Computed values

Compound & Space group & Functional & Result \\
\hline
orthorhombic Y$_3$Au$_4$Sn$_4$ & Immm, #71 & r²SCAN & imaginary part of the dielectric constant due to interband transitions at 0.5 eV 35; imaginary part of the dielectric constant due to interband transitions at 0.75 eV 35; imaginary part of the dielectric constant due to interband transitions at 1 eV 23; imaginary part of the dielectric constant due to interband transitions at 1.25 eV 30; imaginary part of the dielectric constant due to interband transitions at 1.5 eV 24; imaginary part of the dielectric constant due to interband transitions at 2 eV 22 \\
La12InSi6 & Im-3 & r²SCAN & reflectance (λ = 450 nm) 49 %; reflectance (λ = 550 nm) 56 %; reflectance (λ = 633 nm) 57 %; reflectance (λ = 650 nm) 56 % \\
Ti2MoPt & Fm-3m & r²SCAN & mean net atomic charge of Ti from Bader analysis 1.39 e; mean net atomic charge of Mo from Bader analysis -0.60 e; mean net atomic charge of Pt from Bader analysis -2.18 e \\
Na2LiGaBr4 & Imma & r2SCAN+rVV10 & effective mass of electrons 0.64 mₑ \\
orthorhombic Ti$_2$C & Pnma, #62 & r²SCAN & volume 13 Å³/atom \\
monoclinic Li$_3$CeY$_2$Se$_6$ & C2/m, #12 & r²SCAN & μ_Ce 1.01 μB \\
cubic Si(CN$_2$)$_2$ & Pn$\bar{3}$m, #224 & r²SCAN & r2SCAN gap without SOC 4.82 eV \\
monoclinic Sc$_4$CBr$_4$Cl & C2/m, #12 & r2SCAN+rVV10 & volume 22 Å³/atom \\